Calculated properties

formula  system  method  remark  isotropic ¹⁹⁹Hg hyperfine coupling a [MHz]  anisotropic ¹⁹⁹Hg hyperfine constant b (A∥ = a + 2b) [MHz]
zinc-blende SiGe  Hg replacing Si (HgSi), an ordered alloy, charge +1, spin 3/2, about Td symmetry, nucleus: Hg with 4 Ge at 2.59 to 2.60 Å, part of the defect and with the most spin  DD-PBE0 on HSE06 geometries  the ground state is unsure; probably depends on the cell's size; sensitive to the k-mesh; the isotropic part lacks core polarization  -281  0.00